DFT results

glassy InGaZnO4, Zn atom (bonded to 4 O; 2.89 Å from the defect) at an O vacancy (charge 0; the missing O was bonded to 2 In and 1 Zn; nearest metals In at 1.8 Å, In at 1.8 Å, Zn at 2.9 Å, Zn at 3.4 Å and Ga at 3.6 Å) by LAK on r²SCAN geometries (remark: such values missed their lab check; a learned potential made the glass) → ⁶⁷Zn quadrupole coupling C_Q (eQV_zz/h) -18.5 MHz
Pca21-phase Hf0.5Zr0.5O2 doped with 6.25% La and 6.25% Sc (cation-site basis) and containing 3.12% compensating O vacancies (O-site basis), unstressed, disorder represented by a single Hf14Zr14La2Sc2O62 quasirandom cell by hybrid DFT (HSE06) (remark: not checked against measurements; the polar phase is strongly distorted) → arithmetic mean of the Voigt and Reuss bulk moduli 193 GPa, Hill average of the shear modulus, μH 86 GPa
amorphous In-Ga-Zn-O (In:Ga:Zn = 4:2:3), O atom (bonded to 1 Ga and 3 Zn; 3.37 Å from the defect) at an O vacancy (charge 0; the missing O was bonded to 3 In; nearest metals In at 1.5 Å, In at 2.1 Å, In at 2.5 Å, Zn at 2.8 Å and Zn at 3.3 Å) by HSE06 on r²SCAN geometries (remark: such values missed their lab check; a learned potential made the glass) → ¹⁷O quadrupole coupling constant (C_Q) -4.06 MHz
rock-salt magnesium oxide, P-on-O substitution, charge 0, spin 1/2, about D3d symmetry, nucleus: O with 6 Mg at 2.09 to 2.10 Å, 5.95 Å from the atom with the most spin, mean of 6 alike by hybrid DFT (HSE06) → ¹⁷O hyperfine coupling (Axx + Ayy + Azz)/3 -0.54 MHz, anisotropic part b of the ¹⁷O hyperfine interaction (A∥ = a_iso + 2b) -0.32 MHz, ¹⁷O quadrupole coupling constant 0.12 MHz, EFG asymmetry parameter η 0.27, Voronoi spin population of the atom 0.002 electrons, local p-channel spin population (PAW-sphere projection) 0.001 electrons
Ta at the (10-11)[1-210] symmetric tilt grain boundary of hcp Ru, solute coverage of one atom per 0.66 nm² by DFT (r2SCAN) (remark: not checked against measurements) → surface segregation energy from a substitutional site in bulk Ru, solute left at its as-cleaved site (negative if bound) -0.02 eV
gas-phase ion-pair process e⁻ + InH(OH)2 → InH(OH)⁺ + OH⁻ + e⁻ by ωB97M-V//ωB97X-D3(BJ) (remark: not checked against measurements) → thermochemical threshold at 0 K 9.13 eV
c-silicon, substitutional Sc, charge 0, spin 1/2, about Cs symmetry, nucleus: Sc with 4 Si at 2.61 to 2.67 Å, part of the defect, 2.67 Å from the atom with the most spin by PBEsol on HSE06 geometries (remark: not checked against measurements; sensitive to the k-mesh) → ⁴⁵Sc quadrupolar coupling constant CQ -0.23 MHz
CH3CH(CH3)NH2 adsorbate on Rh(111) by rev-vdW-DF2 → nearest surface Rh distance from adsorbate N 2.14 Å, carbon–carbon bond length in the adsorbate 1.52 Å, d_C–N of the adsorbed species 1.50 Å
H at the coincidence-site interface formed by Ru(0001) and wurtzite-type AlN(000-1) with N termination, one solute per 0.76 nm² of interface, lattice-matched at 4:3 surface cells with a 30° twist, mismatch strain of 0.5% and 0.5% taken up by AlN by DFT (r2SCAN) (remark: this method missed its lab check; an idealized interface, with no sites tried inside the AlN) → change in ideal work of separation per segregant atom, Rice-Wang thermodynamic model, segregant on the Ru fracture surface (negative if embrittling) -0.89 eV, ΔW_sep per unit area, solute staying with the Ru slab on separation -0.19 J/m^2
H-covered Ge(100) at 3.1 H atoms/nm², starting from the clean p(2×2) buckled-dimer surface, removal of one surface atom as GeH(g), periodic surface cell, 1.28 nm² in area by RPBE//r²SCAN+rVV10 (remark: not checked against measurements; an upper bound) → E_removal (easiest site found, any ligands from the surface) 4.14 eV
rutile GeO2 [P42/mnm], As on Ge's site, with the pure elements as reservoirs by r²SCAN with HSE06 band edges (remark: not checked against measurements) → formation energy ΔEf with the Fermi level at the center of the bandgap 1.62 eV, favoured charge state with the Fermi energy at the middle of the band gap 1 e
the reaction TiI4* + AlCl2* → AlCl2I* + TiI3* on Al-terminated γ-TiAl(110) by RPBE//rev-vdW-DF2 (remark: may include the slab's own magnetism; an adsorbed state has a lower form, perhaps behind a barrier; DFT didn't follow the whole path) → transition-state energy relative to the separately adsorbed reactants 0.28 eV